With MACE-MPA-0 (machine-learned potential), we obtain for a neutral vacant Zn site (next to 3 S and 1 Se) in Mg₂Zn₃S₄Se [Cm] (30-atom cell, chemical potentials of the pure elements) a formation energy of 3.52 eV.
With rev-vdW-DF2, we obtain for Sn₃S₄Se₂ [C2/m] (remark: doubtful) a hole mass (harmonic mean over directions) of 0.480 m_e.
Calculations on the (110) surface of Sn [Pa-3] (4.2 Å film) with HSE06 yield a calculated band gap of 0.00 eV. In the lab, bulk Sn (α, Fd-3m) shows a band gap of 0.0 eV (300 K).
Calculations on a (110) slab of ordered YIn₀.₂Al₀.₈ [P4/mmm] (7.6 Å thin film) with r2SCAN yield a density of states within about 0.2 eV of the Fermi level of 0.943 states/eV per atom.
With HSE06, we obtain for Pd substituting for V in Y2V2O7 [Fd-3m] (1 in 8) a density of states within about 0.4 eV of the Fermi level of 0.000 states/eV per atom, a net spin moment of the cell of 7 μB and a largest spin moment on one atom of 0.886 μB.
With r2SCAN, we obtain for a (010) slab of double perovskite lanthanum zinc titanate (5.6 Å thin film) an ionization potential of 5.42 eV.
With PBEsol, we obtain for neutral interstitial B in SrAg₃Se₃ [R3̄] (28-atom cell, chemical potentials of the pure elements) a formation energy of 0.16 eV.
Calculations on a neutral As vacancy (8-fold site) in Ca2CdAs2 [Cmc21] (30-atom cell, from the pure elements) with r2SCAN+D3(BJ) (remark: doubtful: it includes the strain energy of another functional's geometry) yield a formation energy of 3.39 eV.
Calculations on a (110) slab of Nb₅Mn [P4/mmm] (9.0 Å thin film) with HISS yield a work function of 4.63 eV.
With PBEsol+U, we obtain for a Cl substitutional on Fe (site 2 of 2) in orthorhombic iron disilicide (1 in every 16 substituted) (remark: doubtful: the moment doesn't fit the electron count, so bands are partly filled on this k-mesh) a net spin moment of the cell of 16.63 μB and a largest spin moment on one atom of 1.991 μB.
With PBEsol, we obtain for Rb₄ZnCdPbSn [Cm] a volume of 39.5 Å³/atom.
With WC, we obtain for a Cd substitutional on In in Rh₂PtIn [I4/mmm] (1 in every 8 substituted) a density of states within about 0.4 eV of the Fermi level of 1.112 states/eV per atom.